Computed values

When CaPO3 in No. 14 is calculated with r2SCAN, the hydrostatic bulk modulus is 29.7 GPa.

We ran r2SCAN on the bismuth tantalum tungsten oxide BiTaW2O10 in No. 38 and found that its hydrostatic bulk modulus is 124 GPa.

We ran r2SCAN on AlPO4 in No. 186 and found that its hydrostatic bulk modulus is 130 GPa. When AlPO4 (phase not stated) is measured, the bulk modulus is 36 GPa.

When the bismuth indium oxide Bi5In2O12 in No. 12 is calculated with r2SCAN, the hydrostatic bulk modulus is 115 GPa.

When the yttrium zinc oxide Y2ZnO4 in No. 12 is calculated with r2SCAN, the hydrostatic bulk modulus is 123 GPa.

We ran r2SCAN on the Ti-Ni-Rh compound Ti2NiRh in No. 123 and found that its hydrostatic bulk modulus is 183 GPa.

When AgZnAsS3 in No. 9 is calculated with r2SCAN, the hydrostatic bulk modulus is 45.3 GPa.

We ran r2SCAN on the Hf-Pd-Sn compound Hf6PdSn in No. 200 and found that its hydrostatic bulk modulus is 119 GPa.

We ran r2SCAN on the yttrium rhodium boride Y5Rh15B4 in No. 123 and found that its hydrostatic bulk modulus is 190 GPa.

When Ta3VRu in C2/m is calculated with r2SCAN, the hydrostatic bulk modulus is 223 GPa.

We ran r2SCAN on the Ni-Ir-Zn compound Ni3Ir2Zn2 in No. 12 and found that its hydrostatic bulk modulus is 197 GPa.

We ran r2SCAN on the cerium ruthenium silicide CeRuSi3 in No. 107 and found that its hydrostatic bulk modulus is 114 GPa.

When the Pd-Pt-Cu compound Pd2Pt3Cu in No. 164 is calculated with r2SCAN, the hydrostatic bulk modulus is 215 GPa.

When Fe3PtO in Pm-3m is calculated with r2SCAN, the hydrostatic bulk modulus is 148 GPa.

We ran r²SCAN+rVV10 on the cobalt niobium selenide CoNb3Se8 in No. 25 and found that its hydrostatic bulk modulus is 37.2 GPa.

When La4GeSi3 in Cm is calculated with r2SCAN, the hydrostatic bulk modulus is 64.7 GPa.